We ran PET-OMat-S (machine-learned potential) on NiCoPt6Fe4 (space group P4/mmm) (1 + 1 superlattice) and found that its formation energy is -0.19 eV per atom.
We ran PET-OMAD-S (machine-learned potential) on BiSrHg4As (space group R-3m) (2 + 2 superlattice) and found that its formation energy is -0.22 eV per atom.
When Ga7MgCaSr (space group P-4m2) (2 + 2 superlattice) is calculated with GGA-PBEsol, the density of states within about 0.4 eV of the Fermi level is 0.250 states/eV per atom.
When LiNbO3-type ZnGeO3 (space group R3c) is calculated with r²SCAN, the onset of strong absorption (10 per μm) is 4.238 eV, the reflectance at 589 nm is 12.45 %, the refractive index at 589 nm is 2.090, the extinction coefficient at 589 nm is 0.000, the refractive index at 193 nm is 2.291 and the extinction coefficient at 193 nm is 0.491.